Formula	Case	Theory	Remark	Average bond length d of OH with 2 cation neighbors on the higher-vacuum-level side [Å]	Average Bader charge of OH bridging 2 cations on the termination with the higher vacuum level [e]	Average bond length of H2O bonded to 1 cation on the surface with the higher vacuum level [Å]	Average partial charge (Bader) on H2O attached to 1 cation on the face where the vacuum level is higher [e]
unsupported 4-cation-layer slab model of the brookite TiO2 (210) surface	indexed on a 9.2 × 5.4 × 5.1 Å cell, with 4 H2O taken up on each face per 73 Å² cell	r²SCAN+rVV10	not checked against measurements; sensitive to the arrangement of H	2.06	-0.64	2.17	0.04